Computed values

Calculations on Mo1 Pt4 Rh4 [No. 1] with r2SCAN meta-GGA yield a formation energy from the elements of -0.17 eV/atom.
With r2SCAN meta-GGA, we obtain for Ga1 In2 Rh2 [No. 71] a formation energy from the elements of -0.52 eV/atom.
Calculations on Cs4 F12 K1 Pb3 [No. 229] with r2SCAN meta-GGA yield a formation energy from the elements of -2.69 eV/atom.
Calculations on CeHS [P63/mmc] with r2SCAN meta-GGA yield a formation energy from the elements of -1.77 eV/atom.
With r2SCAN+U, we obtain for Cu3MgMn4O12 [Im-3] a formation energy from the elements of -1.61 eV/atom.
Calculations on Mg3Zn4Ga2 [C2/m] with r2SCAN meta-GGA yield a formation energy from the elements of -0.11 eV/atom.
With r2SCAN meta-GGA, we obtain for Mn1 Na2 S6 Sb2 [No. 12] a formation energy from the elements of -0.72 eV/atom.
With r2SCAN meta-GGA, we obtain for Ag3SeF [P21/c] a formation energy from the elements of -0.58 eV/atom.
Calculations on LiNpTiS4 [Imma] with r2SCAN meta-GGA yield a formation energy from the elements of -1.73 eV/atom.
Calculations on Au1 Nb1 S2 [No. 194] with r2SCAN meta-GGA yield a formation energy from the elements of -0.95 eV/atom.
Calculations on As2 La1 O8 Sc1 [No. 164] with r2SCAN meta-GGA yield a formation energy from the elements of -2.46 eV/atom.
With r2SCAN meta-GGA, we obtain for Al2 Ga1 S6 Sc1 [No. 15] a formation energy from the elements of -1.29 eV/atom.
With r2SCAN meta-GGA, we obtain for Ag1 La1 S3 Sr1 [No. 62] a formation energy from the elements of -1.89 eV/atom.
Calculations on Au2 Ge1 Sr1 [No. 63] with r2SCAN meta-GGA yield a formation energy from the elements of -0.55 eV/atom.
With r2SCAN meta-GGA, we obtain for Hf2Ti4Sn3N3 [C2/c] a formation energy from the elements of -1.13 eV/atom.
Calculations on ZnV3O8 [P21/m] with r2SCAN+U yield a formation energy from the elements of -2.24 eV/atom.
With r2SCAN meta-GGA, we obtain for Ag1 Ba5 Ni1 [No. 15] a formation energy from the elements of -0.01 eV/atom.
Calculations on Cl5 Np1 Tl1 [No. 15] with r2SCAN+U yield a formation energy from the elements of -1.82 eV/atom.
Calculations on Nb2Ni9Cu [P4/mmm] with r2SCAN meta-GGA yield a formation energy from the elements of -0.17 eV/atom.
Calculations on Fr1 Gd1 Se2 [No. 166] with r2SCAN+rVV10 yield a formation energy from the elements of -1.97 eV/atom.
Calculations on Np1 O6 Rb1 Sb1 [No. 74] with r2SCAN meta-GGA yield a formation energy from the elements of -2.34 eV/atom.
With r2SCAN meta-GGA, we obtain for Ba3PtGe3 [C2/m] a formation energy from the elements of -0.73 eV/atom.
Calculations on In2 Pd8 Sc1 [No. 12] with r2SCAN meta-GGA yield a formation energy from the elements of -0.59 eV/atom.
Calculations on F8 Hg1 Ra2 [No. 71] with r2SCAN meta-GGA yield a formation energy from the elements of -2.71 eV/atom.
Calculations on Hf2SbSe6 [C2/m] with r2SCAN+rVV10 yield a formation energy from the elements of -1.07 eV/atom.
With r2SCAN+U, we obtain for F6 Tl2 V1 [No. 71] a formation energy from the elements of -2.62 eV/atom.
With r2SCAN meta-GGA, we obtain for Ca3 Rh2 Sb3 [No. 63] a formation energy from the elements of -0.95 eV/atom.
With r2SCAN meta-GGA, we obtain for KFeP2S7 [C2] a formation energy from the elements of -0.56 eV/atom.
With r2SCAN meta-GGA, we obtain for Ag3US4 [P2/c] a formation energy from the elements of -0.77 eV/atom.
With r2SCAN meta-GGA, we obtain for Ce3YN4 [Cmmm] a formation energy from the elements of -1.75 eV/atom.
With r2SCAN meta-GGA, we obtain for H7 La1 Mg2 [No. 92] a formation energy from the elements of -0.43 eV/atom.
Calculations on Hf3 In5 [No. 65] with r2SCAN meta-GGA yield a formation energy from the elements of -0.20 eV/atom.